Task: estimate the PET-OMat-S (machine-learned potential) result for Ba2PbHf3O9 [P4/mmm] (-0.75% biaxial strain in the (110) plane).
Answer: energy relative to the unstrained structure 1.623 meV/atom and mean in-plane stress (negative in compression) -2.419 GPa

Task: estimate the PBEsol result for a sheet of GeSb2SeTe3 (+3.6% uniaxial strain in its plane, at right angles to a shortest lattice vector).
Answer: energy relative to the unstrained structure 6.895 meV/atom

Task: estimate the PBE result for Zr3GeO8 [I-42m, No. 121] (-0.8% biaxial strain in the (001) plane).
Answer: energy relative to the unstrained structure 2.387 meV/atom and mean in-plane stress (negative in compression) -3.960 GPa

Task: estimate the GFN1-xTB (tight binding) result for Ga3Al4P2As5 [Cm] (-3% biaxial strain in the (010) plane, other dimensions held).
Answer: energy relative to the unstrained structure 20.75 meV/atom and mean in-plane stress (negative in compression) -5.331 GPa

Q: What does PET-OMAD-S+D3(BJ) (machine-learned potential) give for In3Al4P3As4 [R3m, No. 160] (+1.6% biaxial strain in the (0001) plane, other dimensions held)?
A: The energy relative to the unstrained structure is 6.141 meV/atom and the mean in-plane stress (negative in compression) is 2.550 GPa.

Task: estimate the rigid-ion Morse (force field) result for tetragonal ZrO2 (+2% uniaxial strain along [001], other dimensions held) (remark: doubtful).
Answer: energy relative to the unstrained structure 8.929 meV/atom and tension-positive uniaxial stress 12.79 GPa

Q: What does Stillinger-Weber (force field) give for Zn5S4Se [R3m, No. 160] (+2% uniaxial strain along [0001], other dimensions held)?
A: The energy relative to the unstrained structure is 2.949 meV/atom and the tension-positive uniaxial stress is 2.227 GPa.

Task: estimate the r2SCAN result for TaNbMo2Co8 [P3m1, No. 156] (+1% uniaxial strain along [1-100]) (remark: doubtful).
Answer: energy relative to the unstrained structure 0.825 meV/atom and tension-positive uniaxial stress 2.071 GPa

Q: What does PBE+D3(BJ) give for PbSiCl6 [P312, No. 149] (+2.25% shear strain between [11-20] and [0001])?
A: The energy relative to the unstrained structure is 0.013 meV/atom and the shear stress τ is 0.006 GPa.

Q: What does PET-OMat-S (machine-learned potential) give for Mn2Ir2SnSi [Pmn21, No. 31] (-2% biaxial strain in the (001) plane)?
A: The energy relative to the unstrained structure is 3.501 meV/atom and the mean in-plane stress (negative in compression) is -1.956 GPa.

Q: What does PET-OMAD-S (machine-learned potential) give for Ge3Si3N8 [Imm2, No. 44] (+2% biaxial strain in the (001) plane, other dimensions held)?
A: The energy relative to the unstrained structure is 13.79 meV/atom and the mean in-plane stress (negative in compression) is 11.51 GPa.

Q: What does PBE give for a 2D slab of SnGeO4 (+0.8% uniaxial strain along a shortest lattice vector)?
A: The energy relative to the unstrained structure is 0.538 meV/atom and the uniaxial stress (tension positive) is 0.941 N/m.

Q: What does MEAM (force field) give for PdNi3 [Cmmm, No. 65] (-2.4% biaxial strain in the (100) plane)?
A: The energy relative to the unstrained structure is 15.20 meV/atom and the mean in-plane stress (negative in compression) is -8.465 GPa.

Q: What does PET-OMAD-S (machine-learned potential) give for GaAlP2 [P-4m2] (+2% biaxial strain in the (001) plane)?
A: The energy relative to the unstrained structure is 5.850 meV/atom and the mean in-plane stress (negative in compression) is 2.275 GPa.

Task: estimate the PBE result for YScN2 [P3m1] (+3% uniaxial strain along [0001], other dimensions held).
Answer: energy relative to the unstrained structure 12.76 meV/atom and tension-positive uniaxial stress 10.64 GPa

Q: What does PET-OMAD-S+D3(BJ) (machine-learned potential) give for Rb2NaBiCl6 [P4/mmm] (-1% biaxial strain in the (001) plane)?
A: The energy relative to the unstrained structure is 1.411 meV/atom and the mean in-plane stress (negative in compression) is -0.759 GPa.

Task: estimate the GFN1-xTB (tight binding) result for Co4GeSi3 [R3, No. 146] (+2% uniaxial strain along [11-20], other dimensions held).
Answer: energy relative to the unstrained structure 3.956 meV/atom and tension-positive uniaxial stress 5.308 GPa

Task: estimate the PET-MAD-S 1.6 (machine-learned potential) result for NiSb2 [Pnnm, No. 58] (+0.8% biaxial strain in the (010) plane).
Answer: energy relative to the unstrained structure 1.221 meV/atom and mean in-plane stress (negative in compression) 1.172 GPa

Q: What does GFN1-xTB (tight binding) give for In2Ga2P3As [R3m, No. 160] (+1.5% uniaxial strain along [0001])?
A: The energy relative to the unstrained structure is 1.758 meV/atom and the tension-positive uniaxial stress is 1.531 GPa.

Q: What does PET-OMat-S (machine-learned potential) give for Mo4GaSe8 [F-43m, No. 216] (+1.6% biaxial strain in the (001) plane)?
A: The energy relative to the unstrained structure is 4.112 meV/atom and the mean in-plane stress (negative in compression) is 1.925 GPa.

Task: estimate the PBEsol result for Cd3SeTe2 [Cm, No. 8] (-0.5% uniaxial strain along [001]).
Answer: energy relative to the unstrained structure 0.081 meV/atom and tension-positive uniaxial stress -0.116 GPa

Task: estimate the PBE result for β-K2CO3 [C2/c, No. 15] (+1% uniaxial strain along [010]).
Answer: energy relative to the unstrained structure 0.337 meV/atom and tension-positive uniaxial stress 0.507 GPa

Task: estimate the PBE+D3(BJ) result for Ti2N2ClBr [Pmm2, No. 25] (+1.5% biaxial strain in the (001) plane).
Answer: energy relative to the unstrained structure 5.548 meV/atom and mean in-plane stress (negative in compression) 3.439 GPa

Q: What does PBE give for AlTaO4 [I-4m2, No. 119] (-1% biaxial strain in the (001) plane)?
A: The energy relative to the unstrained structure is 2.697 meV/atom and the mean in-plane stress (negative in compression) is -3.484 GPa.

Q: What does Buckingham (force field) give for TiO2 [P3121] (-0.75% uniaxial strain along [0001])?
A: The energy relative to the unstrained structure is 0.081 meV/atom and the tension-positive uniaxial stress is -0.163 GPa.

Q: What does PET-MAD-S 1.6 (machine-learned potential) give for ZrTiSi2 [Pmn21] (-3% uniaxial strain along [001])?
A: The energy relative to the unstrained structure is 12.36 meV/atom and the tension-positive uniaxial stress is -8.191 GPa.

Task: estimate the PET-OMAD-S (machine-learned potential) result for In2Ga3Al3N8 [Pm] (+0.5% biaxial strain in the (100) plane).
Answer: energy relative to the unstrained structure 0.505 meV/atom and mean in-plane stress (negative in compression) 1.384 GPa

Q: What does LDA give for TaO2F [P42/mmc, No. 131] (-2.4% biaxial strain in the (100) plane, other dimensions held)?
A: The energy relative to the unstrained structure is 36.12 meV/atom and the mean in-plane stress (negative in compression) is -17.77 GPa.

Task: estimate the MACE-MPA-0 (machine-learned potential) result for Co8Si3Ge [Pm, No. 6] (-2% uniaxial strain along [010]).
Answer: energy relative to the unstrained structure 3.324 meV/atom and tension-positive uniaxial stress -4.839 GPa

Task: estimate the PBE+D3(BJ) result for BiSb3S2Te4 [Cm, No. 8] (+1.6% uniaxial strain along [100], other dimensions held).
Answer: energy relative to the unstrained structure 0.985 meV/atom and tension-positive uniaxial stress 0.687 GPa

Q: What does r²SCAN+D3(BJ)-ATM give for GaAl3As4 [Amm2, No. 38] (+3% uniaxial strain along [100], other dimensions held)?
A: The energy relative to the unstrained structure is 8.885 meV/atom and the tension-positive uniaxial stress is 4.101 GPa.

Task: estimate the PBEsol result for In3GaTe2Se2 [F222, No. 22] (-2% uniaxial strain along [001]).
Answer: energy relative to the unstrained structure 1.836 meV/atom and tension-positive uniaxial stress -0.953 GPa